Crystal, Symmetry, Theory, Enthalpy of formation [eV atom⁻¹]
tetragonal BaAu₂Ga₂, "I4/mmm, tetragonal", vdW-DF-cx, -0.58
orthorhombic Ti₂HfCN₂, "Imm2, orthorhombic", r²SCAN, -1.66